Calculated properties

Ga_i near the a-Al2O3/a-InGa3Zn2O8 interface, 6.8 Å into the amorphous InGa3Zn2O8 from interface 1, bonded to 4 O at charge +3, bonded to 1 In + 3 O at charge +1 by TASK (remark: one site in one model; shallow levels aren't counted) => stable charge with the Fermi level at the VBM of amorphous InGa3Zn2O8 3 e, stable charge with the Fermi level at the CBM of amorphous InGa3Zn2O8 1 e